Simulation summary

ruthenium monosilicide (RuSi) (space group Pm-3m), diffusion of interstitial C, highest-energy TS for 3D migration, C coordination: 3 Si + 2 Ru by DFT-r2SCAN => vibrational energy ħω of C in the fixed host (lower of two modes across the path) 99 meV, vibrational energy ħω of C in the fixed host (higher of two modes across the path) 103 meV
SiHCl3 adsorbed on amorphous SiO2 functionalized with Si-CH3 groups at 4.1 per nm², coverage 0.69 × 10¹⁴ cm⁻², molecular state by rev-vdW-DF2//r2SCAN+rVV10 (remark: not checked against measurements; one small patch, and a learned potential made the glass) => adsorption energy (negative if bound) -0.42 eV
bare Ru(0001), reaction [C2H5O]* + MoCl5 → Cl* + [C2H5O]MoCl4 at a full inhibitor layer of ethanol (bound by EtOH → C2H5O* + ½ H2; 5.7 per nm²), 1.57 nm² cell by optB88-vdW//r2SCAN+rVV10 (remark: not checked against measurements; the separated products may be too high) => reaction energy (from the separated reactants to the separated products) -0.51 eV
Ir-Al compound IrAl (space group Pm-3m), unsupported 0.42-nm-thick nanosheet with (110) faces, made, 2 monolayers, 300 K, transport along [001] by RPBE on rescaled r2SCAN geometries (remark: not checked against measurements) => ballistic conductance per width 5.55 G₀/nm, ballistic conductance per cross-sectional area 1.00 ×10¹⁵ S/m², ratio to the bulk's ballistic conductance per area 2.91, ratio to the bulk's conductivity (at the same constant relaxation time) 1.99
YF3(010), reaction Y(OCH3)3* → Y vacancy + Y(OCH3)3(g) at a top Y atom (originally bonded to 8 F), 1.66 nm² cell by HSE06-D3(BJ)//r2SCAN+rVV10 (remark: not checked against measurements; a state may be metastable) => desorption energy of the etch product 5.82 eV
β-Si3N4(10-10) slab with 6.8 HF adsorbed per nm² of its initially bare face, removal of one surface atom as SiF4(g), 1.32 nm² slab cell by RPBE//r2SCAN+rVV10 (remark: not checked against measurements; a rebuilt layer, which a real surface needn't reach; an upper bound) => removal energy (at the easiest site found, with any ligands taken from the surface) 3.97 eV
gas-phase protolysis Ir(acac)3 + HCl → Ir(acac)2Cl + Hacac, Hacac: acetylacetone (enol), acac: acetylacetonate by transition-state theory with Eckart tunneling on ωB97M-V//ωB97X-D3(BJ) (remark: this method missed its lab check on rates) => log10 of the reaction probability per collision (100 °C, high-pressure limit) -19.3, log10 of the reaction probability per collision (200 °C, high-pressure limit) -16.0, log10 of the reaction probability per collision (300 °C, high-pressure limit) -13.8, log10 of the reaction probability per collision (400 °C, high-pressure limit) -12.3
CHCC adsorbed on Si-terminated NiSi2(111) by r2SCAN+rVV10//rev-vdW-DF2 (remark: the same calculation in rev-vdW-DF2 missed its lab check) => formation energy (against CH4(g) and H2(g)) 5.91 eV
clean Mo(110) surface, reaction MoCl5 → MoCl4* + Cl* at a full inhibitor layer of acetone (bound by acetone → C3H5O* + ½ H2; 4.6 per nm²), less one molecule per cell,, 1.54 nm² supercell, gas pressure 10 Pa by transition-state theory on optB88-vdW//r2SCAN+rVV10 (remark: not checked against measurements; from a constrained structure, not a true saddle; other bonds change too; the inhibitors move aside, over an unknown barrier; with estimated vibrations) => Arrhenius activation energy of the reaction from the adsorbed state (400 °C) 1.11 eV, log10 of the rate constant of the reaction from the adsorbed state in s⁻¹ (400 °C) 4.9, log10 of the reverse rate constant in s⁻¹ (400 °C) 8.7, log10 of the forward rate per site in s⁻¹, ignoring the reverse reaction (400 °C) 4.0
reaction SiH3CH3* → CH3* + SiH3* on Si-terminated IrSi(011) (axes b < a < c) precovered with 3.2 (Cp) per nm², slab cell with a surface area of 1.57 nm² by harmonic transition-state theory on r2SCAN+rVV10//rev-vdW-DF2 (remark: the same calculation in rev-vdW-DF2 missed its lab check on clean surfaces' barriers; only an estimate, as no saddle converged) => log10 of the forward rate constant in s⁻¹ (200 °C) -6.5, log10 of the forward rate constant in s⁻¹ (300 °C) -3.4, log10 of the forward rate constant in s⁻¹ (400 °C) -1.3, log10 of the backward rate constant in s⁻¹ (300 °C, per site at unit coverages) -14.5, log10 of the reaction probability per collision from the gas (300 °C, if the layer doesn't block it) -16.1
amorphous In-Ga-Zn oxide (In:Ga:Zn = 1:4:1), O atom (bonded to 2 In and 1 Ga; 3.02 Å from the defect) at interstitial H (charge +1; as a hydroxyl; nearest metals Ga at 2.5 Å, In at 2.7 Å, Ga at 2.8 Å, In at 3.1 Å and Ga at 3.2 Å) by LAK on r2SCAN geometries (remark: such values missed their lab check; a learned potential made the glass) => quadrupole coupling C_Q of ¹⁷O 4.13 MHz
normal spinel magnesium aluminum oxide, Be_Al by r2SCAN with HSE06 band edges (remark: a further charge may be stable; this method missed its lab check) => highest stable charge 0.00 e, lowest stable charge -1 e